Simulation summary

- LaLuNi₄B₄ (space group C2): DFT-PBE density 7.82 g/cm³, E_hull (compound itself excluded from the hull) 36 meV/atom, crystal binding energy relative to isolated atoms 5.73 eV atom⁻¹, Fermi-level density of states 0.51 per eV per atom
- BaNb₂O₆ (barium metaniobate) (space group P4/mmm): DFT (r2SCAN) ΔH_f -3.05 eV atom⁻¹
- P2S3 (space group I213), no spin: DFT (r2SCAN) volume per atom 38.2 Å³/atom
- Cs₃Sc₂Cl₉ (space group R3m): hybrid DFT (HSE06) calculated minimum direct band gap 5.30 eV
- Sr2ScReO6 (space group P21/c): a test of r2SCAN's magnetic order (no splitting calculated) HSE06 mean altermagnetic band splitting 0.000 eV
- CuI (copper iodide) (space group C2/m): hybrid DFT (HSE06) calculated minimum direct band gap 0.51 eV [measured: CuI (F-43m): band gap = 2.95 eV (298 K)]
- ZnMn₄O₈ (space group Cm): r2SCAN+U ΔH_f -1.90 eV atom⁻¹
- V₄FeP (space group I422): DFT (r2SCAN) density 6.40 g/cm³, crystal binding energy relative to isolated atoms 4.88 eV atom⁻¹, Fermi-level density of states 0.615 per eV per atom
- Sr2GaOsO6 (space group Cmmm): DFT (r2SCAN) volume per atom 12.0 Å³/atom
- K₃RhO₃ (space group P-1): DFT (r2SCAN) density 3.53 g/cm³, crystal binding energy relative to isolated atoms 3.65 eV atom⁻¹
- Rb2FeO3 (space group Cmcm): r2SCAN+U ΔH_f -1.56 eV atom⁻¹
- LiHg₂O₂ (space group C2/m): hybrid DFT (HSE06) calculated minimum direct band gap 3.14 eV